Calculated properties

crystal, case, method, remark, result
a 6-atom Bi cluster on bare α-Al2O3(0001), "lowest form found, unreacted with the surface", PBEsol, the same calculation in r2SCAN+rVV10 missed its lab check, binding energy per atom against isolated adatoms (positive if bound) 1.60 eV; energy to detach one atom as an isolated adatom 2.04 eV; binding energy per atom against free atoms (positive if bound) 2.60 eV; energy to split into adsorbed clusters of 4 and 2 atoms 0.90 eV; energy to split into adsorbed clusters of 3 and 3 atoms 1.27 eV
isolated system of one neutral cadmium atom and one neutral osmium atom, "pair energy minus the sum of the isolated-atom energies, lowest state found", scalar-relativistic Hartree-Fock, "not checked against measurements; lacks spin-orbit coupling, which matters here", interaction energy (1.1 Å apart) 178.5 eV; interaction energy (1.2 Å apart) 118.2 eV; interaction energy (1.3 Å apart) 79.23 eV; interaction energy (1.4 Å apart) 53.96 eV; interaction energy (1.5 Å apart) 37.47 eV; interaction energy (1.6 Å apart) 25.93 eV
bare MgO (100) substrate, "surface Mg atom (bonded to H and 5 O; level with the adsorbate-free surface's top heavy atom; one of 2 alike) beside intact adsorbed SiH3(NiPr2), adsorbed at a surface density of 0.71 × 10¹⁴ per cm²", HSE06 ΔSCF on r²SCAN+rVV10 geometries, "its lab check passed, but had no case like this; its calibration, in a metal, may not carry over", "core-level Mg 2p3/2 binding energy (from the vacuum level of the adsorbate-free surface, calibrated to one measured line) 53.63 eV"
α-cristobalite SiO2(101) with 4.9 single silanols per nm², "reaction O-Zr(NMe2)3* + H2O + H2O → O-Zr(NMe2)2(OH)* + HNMe2 + H2O (co-reactant's ligand exchange; following O-H* + Zr(NMe2)4 → O-Zr(NMe2)3* + HNMe2; the grafted Zr is bonded to one O and one OH of the surface), 1.63 nm² cell", r²SCAN+rVV10, -, lower bound on the transition state's imaginary frequency 863 cm-1
a shorted capacitor of wurtzite Al0.86Sc0.14N (0001) between Cu(111) electrodes, "8 cation planes thick, ordered alloy with zigzag chains of the rarer cation, fcc Cu strained to fit the film, abrupt single-domain model", PBEsol with a finer k-mesh on r²SCAN+rVV10 geometries, the same calculation in r2SCAN+rVV10 missed its lab check; includes any change in the interface's bonding, change in the electron barrier on polarization switching (pointing away from the electrode minus toward it) 0.10 eV
the gas-phase dissociative ionization e⁻ + InH(OH)2 → In(OH)2 + H⁺ + 2 e⁻, -, r²SCAN-D4//ωB97X-D3(BJ), not checked against measurements, thermochemical threshold energy at 0 K 16.34 eV
Cl atom elimination from InFCl upon gas-phase electron capture to leave the InF⁻ anion, -, CCSD(T)//ωB97X-D3(BJ), not checked against measurements, thermochemical threshold energy at 0 K 1.43 eV
hydrogen-passivated Si0.5Ge0.5(100)-2×1 surface (one H on each dimer atom), "surface Si atom (bonded to H, Si and Ge, and to C of the adsorbate; 0.1 Å above the adsorbate-free surface's top heavy atom) beside reacted CO (inserted into a surface Ge-Si bond), adsorbed at a surface density of 0.82 × 10¹⁴ per cm²", r²SCAN ΔSCF on r²SCAN+rVV10 geometries, one random arrangement of the alloy; other products may be lower, "core-level Si 2p3/2 binding energy (from the vacuum level of the adsorbate-free surface, calibrated to one measured line) 104.21 eV; core-level Si 2p3/2 binding-energy shift (relative to the substrate's own line) 0.26 eV; initial-state part of the Si 2p3/2 shift (relative to the substrate's own line) -0.10 eV; final-state (screening) part of the Si 2p3/2 shift (relative to the substrate's own line) 0.36 eV"
"BPSG (Si28B6P4O75 model, Si:B:P = 14:3:2)", "reaction Si-O + HF → Si-F + H-O of one molecule with one Si-O bond, molecular precursor state at one 126° Si–O–Si bridge selected for a low transition state, bond to be broken 1.63 Å, 4 O on the attacked Si, 2 Si on the leaving O", r²SCAN+rVV10, the glass is a bond-switching model, Bader charge of the attacked Si 3.27 e; Bader charge of the leaving O -1.62 e; Bader charge of the molecule's F -0.79 e; Bader charge of the transferred H 0.76 e
bare NiAl (110) substrate, "Cl atom (bonded to Al and 2 Ni of the surface) of reacted SiCl4 (split into Cl3Si (on Al and Ni) and Cl (on Al and Ni)), adsorbed at a surface density of 1.08 × 10¹⁴ per cm²", r²SCAN+rVV10, other products may be lower, bond length Cl-Al (to the surface) 2.30 Å; shortest bond length Cl-Ni (to the surface) 2.42 Å; longest bond length Cl-Ni (to the surface) 2.51 Å; height above the adsorbate-free surface's top heavy atom 1.7 Å
gaseous HN3⁻, "doublet, anion of: hydrazoic acid", ωB97X-D3(BJ), the ion is at best metastable, least positive Hirshfeld charge on one N atom that bears no H -0.40 e; most positive Hirshfeld charge on one N atom that bears no H -0.15 e; Hirshfeld charge on the NH group -0.45 e; lowest Hirshfeld spin population on one N atom that bears no H 0.26; highest Hirshfeld spin population on one N atom that bears no H 0.62; Hirshfeld spin population on the NH group 0.12
second transition state in the aqueous cleavage of the Si-Ge bond of Si(OSiH3)(GeH3)2-GeH3 (a cluster model of SiGe under its native oxide) by HF, "3 further explicit waters, etchant at 1 mol/L, associative path; at this point: Si-Ge breaks and H transfer", B3LYP-D4/C-PCM, -, Si-Ge distance (bond to the leaving group) 3.412 Å; magnitude of the imaginary frequency 156 cm-1
interstitial O in a stack of orthorhombic Hf0.5Zr0.5O2 between TiN(111) electrodes with 5.6 more O per nm², "depth in electrode 2.6 Å (from interface 1), sheet density 6.3×10¹³ cm⁻²", r²SCAN, one site in one model; not checked against measurements, formation energy at the electrode's Fermi level (against O2 molecules) 1.13 eV
reaction SiCl2⁺(g) → SiCl(g) + Cl⁺(g), -, ωB97M-V//ωB97X-D3(BJ), not checked against measurements, dissociation energy at 0 K 7.90 eV
"hydroxylated monoclinic HfO2(-111), with 2.3 terminal OH and 2.3 bridging OH per nm²", "S atom (in ClOS; bonded to O and Cl, and to O of the surface) of reacted SOCl2 (split into ClOS (on Hf and O) and Cl (on Hf)), coverage 0.76 per nm²", r²SCAN ΔSCF on r²SCAN+rVV10 geometries, not checked against measurements; other products may be lower, initial-state part of the S 2p3/2 shift (relative to S bonded to O and 2 Cl in gaseous SOCl2) -0.07 eV
an isolated pair of neutral N and V atoms, "lowest electronic state found, relative to the separate atoms", scalar-relativistic r²SCAN, not checked against measurements; r2SCAN's free V atom has a configuration that isn't the lowest in CCSD(T), interaction energy (0.7 Å apart) 110.3 eV; interaction energy (0.8 Å apart) 59.10 eV; interaction energy (0.9 Å apart) 30.72 eV; interaction energy (1 Å apart) 15.01 eV; interaction energy (1.1 Å apart) 5.904 eV; interaction energy (1.2 Å apart) 0.503 eV